SiO2 film on the Si(110) substrate, O atom (bonded to 2 Si at 1.61 to 1.62 Å with an angle of 165°; 2.4 Å from the defect's centre; 3.0 Å into the amorphous SiO2 from the interface) at an O vacancy (charge 0; 0.9 Å into the amorphous SiO2 from the interface) in a stack by HSE06 ΔSCF (remark: atoms' shifts narrowly missed their lab check; one small model of the interface) => core-level O 1s binding-energy shift (relative to the mean line inside the amorphous SiO2 without the defect) -0.29 eV
gaseous HfF4(thf), name: tetrafluoro(tetrahydrofuran)hafnium by G0W0@ωB97X-D3(BJ)//ωB97X-D3(BJ) (remark: not checked against measurements) => binding energy of occupied level 19 (counted from the highest, with levels of like energy grouped) 26.1 eV, binding energy of occupied level 20 (counted from the highest, with levels of like energy grouped) 33.5 eV, binding energy of occupied level 21 (counted from the highest, with levels of like energy grouped) 35.0 eV, binding energy of occupied level 22 (counted from the highest, with levels of like energy grouped) 35.8 eV
the aqueous cleavage of the Ti-O bond of Ti(OH)2F-OTi(OH)3 (a cluster model of TiO2) by OH⁻, 3 further explicit waters, etchant at 1 mol/L, hydrolysis by r2SCAN-D4/SMD//B3LYP-D4 (remark: this method missed its lab check; the metal has fewer neighbors than in many solids, so may react far more easily than its film; the metal may hold too few waters; ωB97M-V's barriers on metals are below measured ones; forms with a further bridge, which can be much lower, were left out) => Gibbs energy barrier at 25 °C (largest rise from the reactants or any minimum reached first) 30.7 kJ/mol, log10 of the Eyring rate per bond in s⁻¹ (25 °C, 1 mol/L of etchant) 7.4
W self-diffusion along the coincidence interface of W(110) with Al-terminated α-Al2O3(0001), commensurate 11:4 interface supercell, rotated 7.1°, Al2O3 strained 3%/-3.4% by RPBE (remark: the same calculation in r2SCAN missed its lab check; an idealized interface; metastable, as the host can rebuild around the defect; the cell's two interfaces act on each other across the thin layer) => migration barrier of the W self-interstitial (along [-111]) 2.18 eV, migration barrier of the W self-interstitial (along [1-12]) 2.18 eV
Ce-doped polar orthorhombic Hf0.5Zr0.5O2 (Pca2₁) with Ce on 12.5% of cation sites, coherent with the (111) plane of the polar phase at +2% biaxial strain, in its own most stable orientation, one SQS supercell (Hf14Zr14Ce4O64) by PBEsol (remark: not checked against measurements) => shortest edge of the pseudocubic cell 5.132 Å, middle edge of the pseudocubic cell 5.150 Å, longest edge of the pseudocubic cell 5.319 Å
otherwise H-terminated diamond (110) surface, reaction H(g) + SiH2Cl* → SiH2* + HCl(g) (abstraction by a radical) at a surface C atom, H* on an C next to the site, 1.07 nm² cell by HSE06-D3(BJ)//r2SCAN+rVV10 (remark: not checked against measurements) => adsorption energy before reaction (negative if bound) -0.04 eV, reaction energy (from the separated reactants to the separated products) 0.00 eV, reaction energy (from the separated reactants to the adsorbed products, before desorption) -0.17 eV, desorption energy of the gaseous product 0.17 eV
o-hafnium(IV) oxide in Pca2_1, no. 29, substitutional Si impurity at the Hf site paired with a substitutional C impurity at the O site, charge -1, spin 1/2, on the O site with 4 Hf at a mean 2.18 Å, about C1 symmetry, nucleus: Si with 3 O at 1.68 to 1.74 Å and 1 C at 1.86 Å, part of the defect, 1.86 Å from the atom with the most spin by PBEsol on HSE06 geometries (remark: this charge is never the stable one; the electron may be partly the host's own) => net spin on the atom (in its Voronoi cell) 0.002 electrons
single Ti adatom at a close-packed step on vicinal V(110) by r2SCAN+rVV10 => energy at the step's foot relative to the terrace -0.531 eV